Formula	Symmetry	Method	Theoretical smallest direct gap [eV]	measured
CsCl-type TlBr	Pm-3m	HSE	2.736	smallest direct gap 3.02 eV (CsCl structure, 4.2 K, X6+ to X6-)